Computed values

5-layer stack of BN in Ab Bc Cb Ba Ab stacking, stacking sequence read from the bottom up, capital letters denote anions by rev-vdW-DF2 with spin-orbit coupling (remark: not checked against measurements) -> E$_{CBM}$(M) − E$_{vac}$ (top side) -1.748 eV, wavefunction weight on layer 1 from the bottom at the conduction band edge E$_c$ 2 %, wavefunction weight on layer 2 from the bottom at the conduction band edge E$_c$ 9 %, wavefunction weight on layer 3 from the bottom at the conduction band edge E$_c$ 26 %, wavefunction weight on layer 4 from the bottom at the conduction band edge E$_c$ 40 %, wavefunction weight on layer 5 from the bottom at the conduction band edge E$_c$ 23 %
gaseous AuCl(CNMe), name: chloro(methyl isocyanide)gold by binary-encounter-Bethe (BEB) theory on Hartree-Fock orbitals with an ωB97M-V threshold (remark: not checked against measurements; Hartree-Fock's electronic state may differ from DFT's) -> total electron-impact ionization cross section Q$_{ion}$(70 eV) 15.0 Å², total electron-impact ionization cross section Q$_{ion}$(100 eV) 14.7 Å², total electron-impact ionization cross section Q$_{ion}$(200 eV) 11.9 Å², total electron-impact ionization cross section Q$_{ion}$(500 eV) 7.11 Å², total electron-impact ionization cross section Q$_{ion}$(1000 eV) 4.34 Å²
interstitial H near the interface of nitrided SiO2 on 4H-SiC(11-20), amorphous SiO$_2$ layer, 3.8 Å away from interface 2, bonded to 1 nitrogen when the charge is +1 and to 1 silicon when it is -1 by r²SCAN (remark: one site in one model; a metastable level in HSE06; the same calculation in HSE06 missed its lab check) -> thermodynamic transition level ε(0/-1) relative to the 4H-SiC valence band maximum 0.75 eV
hydroxylated α-Al2O3(0001), with 15.3 bridging OH per nm², surface O atom (bonded to H and Al, and to Al of the adsorbate; donating 2 H bonds to O; 0.2 Å above the adsorbate-free surface's top heavy atom) beside the adsorbed product of the step O-H* + O-AlMe(OiPr)* → (O)2Al(OiPr)* + CH4 (earlier: AlMe2(OiPr) monomer binds at O-H and loses Me as CH4), coverage 0.73 per nm² by HSE06 ΔSCF on r²SCAN+rVV10 geometries (remark: its lab check passed, but had no case like this; the product may have lower forms) -> O 1s core ionization energy (relative to the vacuum level of the surface with no adsorbate, calibrated using one experimental peak) 536.26 eV, O 1s chemical shift referenced to the substrate's own O 1s line 2.11 eV
isolated neutral Ti–Nb atom pair, lowest state identified, negative values mean the niobium end is negative by scalar-relativistic r²SCAN -> net electric dipole at a pair distance of 0.6 Å -2.66 D, net electric dipole at a pair distance of 0.7 Å -2.44 D, net electric dipole at a pair distance of 0.8 Å -1.13 D, net electric dipole at a pair distance of 0.9 Å 0.73 D, net electric dipole at a pair distance of 1 Å 0.67 D, net electric dipole at a pair distance of 1.1 Å 0.60 D
an O vacancy with added Se near the interface of amorphous Al2O3 on amorphous InGaZnO4, 0.6 Å into the amorphous Al2O3 from interface 1 by HSE (remark: one site in one model; this method missed its lab check) -> isotropic HFCC (77Se) of the atom with the largest spin population, charge state +1 -5.0 MHz
the gas-phase dissociation SiF2(NMe2)⁺ → SiF2⁺ + NMe2 by ωB97M-V//ωB97X-D3(BJ) (remark: not checked against measurements) -> dissociation energy at 0 K 5.64 eV
otherwise clean Si$_{0.5}$Ge$_{0.5}$(001)-2×1, reaction H* + H* → H2(g) (recombinative desorption) at the two atoms of one dimer (Si-H and Si-H), surface supercell of 2.46 nm² by RPBE//r²SCAN+rVV10 (remark: r2SCAN+rVV10 missed its lab check on barriers; one random arrangement of the alloy) -> activation energy barrier (E$_a$) 2.30 eV, reverse activation barrier measured from the adsorbed final state 0.70 eV
an isolated pair of neutral Pb and Bi atoms, lowest electronic state found, relative to the separate atoms by scalar-relativistic Hartree-Fock (remark: not checked against measurements) -> interatomic potential energy U(r) at r = 0.45 Å 8695.7 eV, interatomic potential energy U(r) at r = 0.5 Å 6125.2 eV, interatomic potential energy U(r) at r = 0.6 Å 3315.5 eV, interatomic potential energy U(r) at r = 0.7 Å 1929.1 eV, interatomic potential energy U(r) at r = 0.8 Å 1165.9 eV, interatomic potential energy U(r) at r = 0.9 Å 728.2 eV
bare W(110), (cyclopentadienyl)trimethoxohafnium adsorbed on a full inhibitor layer of acetic acid (bound by AcOH → C2H3O2* + ½ H2; 7.4 per nm²), 1.48 nm² cell, gas at 10 Pa by transition-state theory on r²SCAN+rVV10 (remark: not checked against measurements; with estimated vibrations) -> log10(θ) at adsorption-desorption equilibrium for the intact molecule, 250 °C, reactions ignored -9.7
diamond cubic silicon, Cl$_{\mathrm{Si}}$, μ$_{tot}$(q = +1) = 0 μB, μ$_{tot}$(q = 0) = 1 μB by HSE (remark: the spin is unsure; may be a broken-symmetry spin state; such energies were too low in their lab check) -> vertical transition energy for radiative electron capture, initial charge state +1 0.29 eV, E$_{opt}$ (vertical), electron photoionization to the conduction band from charge 0 0.55 eV, vertical optical emission energy, defect to valence band, charge 0 before capture 0.59 eV, vertical optical transition energy for hole ionization at q = +1 0.85 eV
Cu2O(100) with 5.6 bridging OH per nm² (a model of copper's native oxide), reaction [C4H12NSi]* + Ru(tmm)(CO)3 → [C4H12NSi]Ru(tmm)(CO)2* + CO (Ru(tmm)(CO)3 = tricarbonyl(trimethylenemethane)ruthenium) at a full inhibitor layer of bis(dimethylamino)dimethylsilane (bound by SiMe2(NMe2)2 + H* → SiC4H12N* + C2H7N; 1.4 per nm²), less one molecule per cell,, 1.43 nm² cell, gas at 10 Pa by transition-state theory on rev-vdW-DF2//r²SCAN+rVV10 (remark: not checked against measurements; an unconfirmed saddle; with estimated vibrations) -> log10 of the site-normalized net reaction rate in s⁻¹ at 150 °C, with competing channels neglected -20.0, log10 of the site-normalized net reaction rate in s⁻¹ at 250 °C, with competing channels neglected -16.3, log10 of the site-normalized net reaction rate in s⁻¹ at 350 °C, with competing channels neglected -13.8